Calculated properties

Crystal	Case	Functional	Remark	Result
bond cleavage in Si₃H₈* giving SiH₃SiH₂SiH₂* + H* on Si-terminated C54-TiSi₂(111) after preadsorption of 15.4 F atoms nm⁻²	cell cross-section 1.36 nm^2	RPBE//rev-vdW-DF2	the layer has a lower arrangement that the search missed; the surface itself rearranges; counts from the reactant's rearranged layer; may include a further rebuilding of the surface	saddle-point energy with respect to the gaseous reactant 2.42 eV
reaction Rh(cod)(Cp)* → Rh(cyclo[CCHCHCHCH])(cod)* + H* on Rh(111) precovered with 7.6 CO per nm²	1.57 nm² cell, cod: 1,5-cyclooctadiene	optB88-vdW//rev-vdW-DF2	the same calculation in rev-vdW-DF2 missed its lab check on clean surfaces' barriers; any barrier to entering the layer is left out	saddle-point energy with respect to the gaseous reactant -1.55 eV
the reaction Ir(MeCp)(chd)* → Ir(MeCp)* + chd* on Ir(111) precovered with 1.2 (MeCp) per nm²	1.61 nm² cell, chd: 1,3-cyclohexadiene	optB88-vdW//rev-vdW-DF2	the same calculation in rev-vdW-DF2 missed its lab check on clean surfaces' barriers; the path may rise further; any barrier to entering the layer is left out; only an estimate, as no saddle converged	saddle-point energy with respect to the gaseous reactant -0.04 eV
RuCl₂(CO)₃* dissociation into RuCl₂(CO)₂* and CO* on Si-precovered Ru(0001) (11.8 Si/nm²)	cell cross-section 1.02 nm^2	rev-vdW-DF2	this method missed its lab check on clean surfaces' barriers; the layer has a lower arrangement that the search missed; the barrier may be too high, as the path starts above the reactants' lowest state; the surface itself rearranges; the layer rearranges into a lower form than its reference	saddle-point energy with respect to the gaseous reactant -2.42 eV; transition-state destabilisation relative to the clean surface, both energies referenced to the gas (positive = less stable) 2.22 eV
reaction AlH(CH3)2* → AlH(CH3)* + CH3* on Al-terminated θ-CuAl2(001) precovered with 3.8 (Cp) per nm²	cell cross-section 1.83 nm^2	optB88-vdW//rev-vdW-DF2	the same calculation in rev-vdW-DF2 missed its lab check on clean surfaces' barriers; the barrier may be far too high, as the path may not begin at the reactant's lowest pose; the saddle has no imaginary mode on a rigid slab; the surface itself rearranges; the layer rearranges into a higher form than its reference, and a lower one may exist; the search may have missed a lower arrangement of the layer	saddle-point energy with respect to the gaseous reactant 0.35 eV
SiH₂I₂* → SiHI₂* + H* step on Si-terminated TaSi₂(101̄2) at a CH₃ precoverage of 7.9 nm⁻²	cell cross-section 1.53 nm^2	r²SCAN+rVV10//rev-vdW-DF2	the same calculation in rev-vdW-DF2 missed its lab check on clean surfaces' barriers; the layer has a lower arrangement that the search missed; the surface itself rearranges; the saddle is mainly another motion than the bond's breaking	saddle-point energy with respect to the gaseous reactant 0.07 eV
reaction Ni(tmeda)Cl2* → Ni(tmeda)Cl* + Cl* on Al/Ni-terminated NiAl(110) precovered with 5.5 C2H5 per nm²	1.64 nm² cell, tmeda: tetramethylethylenediamine	RPBE//rev-vdW-DF2	the layer has a lower arrangement that the search missed; the saddle has no imaginary mode on a rigid slab; the layer rearranges into a higher form than its reference, and a lower one may exist; the search may have missed a lower arrangement of the layer; any barrier to entering the layer is left out; may be bound too weakly, as this method favours another spin	saddle-point energy with respect to the gaseous reactant 1.65 eV
decomposition of surface-bound MoF₅ to surface-bound MoF₄ and F on Mo(110) with 10.7 coadsorbed NH per nm²	cell cross-section 1.12 nm^2	RPBE//rev-vdW-DF2	the barrier may be too high, as the path starts above the reactants' lowest state; the saddle has no imaginary mode on a rigid slab; the layer rearranges into a higher form than its reference, and a lower one may exist	saddle-point energy with respect to the gaseous reactant -0.30 eV; transition-state destabilisation relative to the clean surface, both energies referenced to the gas (positive = less stable) 2.19 eV
elementary step RuF₅(ads) → RuF₄(ads) + F(ads) on CsCl-structured RuSi(110) terminated by both Ru and Si, at Ru precoverage of 16.5 nm⁻²	cell cross-section 0.97 nm^2	rev-vdW-DF2	this method missed its lab check on clean surfaces' barriers	saddle-point energy with respect to the gaseous reactant -4.89 eV
the reaction Ru(Me-amd)2(CO)2* → Ru(Me-amd)2(CO)* + CO* on Al-terminated RuAl(100) precovered with 14.9 Al per nm²	1.61 nm² cell, Me-amd: N,N'-dimethylacetamidinate	rev-vdW-DF2	this method missed its lab check on clean surfaces' barriers; the saddle has no imaginary mode on a rigid slab; the surface itself rearranges; the layer is metastable; an earlier saddle may be higher	saddle-point energy with respect to the gaseous reactant -1.37 eV
the reaction Mo(N(CH3)2)4* → Mo(CH3NCH2)(N(CH3)2)3* + H* on Si-terminated tetragonal MoSi2(112) precovered with 6.1 Cl per nm²	1.65 nm² cell	r²SCAN+rVV10//rev-vdW-DF2	the same calculation in rev-vdW-DF2 missed its lab check on clean surfaces' barriers; the surface itself rearranges; the layer rearranges into a higher form than its reference, and a lower one may exist; the search may have missed a lower arrangement of the layer; may include a further rebuilding of the surface; any barrier to entering the layer is left out	saddle-point energy with respect to the gaseous reactant -0.89 eV
the reaction SiI3OC(CH3)(CHC(CH3)(O))* → acac* + SiI3* on Ni/Si-terminated NiSi(010) (axes b < a < c)	acac: acetylacetonate	r²SCAN+rVV10//rev-vdW-DF2	the same calculation in rev-vdW-DF2 missed its lab check; it probably has a faster way to split; only an estimate, as no saddle converged	saddle-point energy with respect to the gaseous reactant -2.89 eV
reaction Ti(N(CH3)2)2Cl2* → Ti(N(CH3)2)2Cl* + Cl* on Al-terminated γ-TiAl(110) precovered with 17.5 Al per nm²	cell cross-section 1.37 nm^2	RPBE//rev-vdW-DF2	-	saddle-point energy with respect to the gaseous reactant 0.58 eV; transition-state destabilisation relative to the clean surface, both energies referenced to the gas (positive = less stable) 0.55 eV
the reaction Rh(CH2CHCH2)(CO)2* → Rh(CO)2* + CH2CHCH2* on Si-terminated MnP-type RhSi(011) (axes b < a < c) precovered with 20.2 Rh per nm²	1.58 nm² cell	RPBE//rev-vdW-DF2	the surface itself rearranges; the top lies below the separated reactants or products	saddle-point energy with respect to the gaseous reactant -2.59 eV; transition-state destabilisation relative to the clean surface, both energies referenced to the gas (positive = less stable) -1.41 eV
the reaction NbF5* → NbF4* + F* on Si-terminated NbSi2(10-12) precovered with 5.2 I per nm²	1.53 nm² cell	optB88-vdW//rev-vdW-DF2	the same calculation in rev-vdW-DF2 missed its lab check on clean surfaces' barriers; any barrier to entering the layer is left out; the saddle is mainly another motion than the bond's breaking	saddle-point energy with respect to the gaseous reactant -0.31 eV
fragmentation of surface-bound Al(C₂H₅)₃ into surface-bound Al(C₂H₅)₂ and C₂H₅ on aluminum-terminated Al₃Ta(110) with 17.2 predeposited aluminum atoms per square nanometer	cell cross-section 1.4 nm^2	RPBE//rev-vdW-DF2	the surface itself rearranges	saddle-point energy with respect to the gaseous reactant 0.43 eV
reaction Ni(CH2CHCH2)(Cp)* → Ni(CH2CHCH2)* + (Cp)* on Si-terminated NiSi2(111) precovered with 5.2 CH2CHCH2 per nm²	cell cross-section 1.15 nm^2	rev-vdW-DF2	this method missed its lab check on clean surfaces' barriers; counts from the reactant's rearranged layer; the top may be too high, as its layer is in a higher form than the reactant's; the search may have missed a lower arrangement of the layer; a lower path may have been missed; only an estimate, as no saddle converged	saddle-point energy with respect to the gaseous reactant 3.69 eV
Co(CO)₃(NO)* dissociation to Co(CO)₃* and NO* on Al–Co-terminated CoAl(110) with an adlayer of 14.3 Al atoms nm⁻²	cell cross-section 0.91 nm^2	r²SCAN+rVV10//rev-vdW-DF2	the same calculation in rev-vdW-DF2 missed its lab check on clean surfaces' barriers; the surface itself rearranges; only an estimate, as no saddle converged; the slab's lower magnetic state isn't used	saddle-point energy with respect to the gaseous reactant -2.74 eV
reaction Sc(acac)3* → Sc(acac)2* + acac* on Al/Sc-terminated Al3Sc(111) precovered with 10.3 Sc per nm²	2.03 nm² cell, acac: acetylacetonate	r²SCAN+rVV10//rev-vdW-DF2	the same calculation in rev-vdW-DF2 missed its lab check on clean surfaces' barriers; the saddle has no imaginary mode on a rigid slab	saddle-point energy with respect to the gaseous reactant -11.68 eV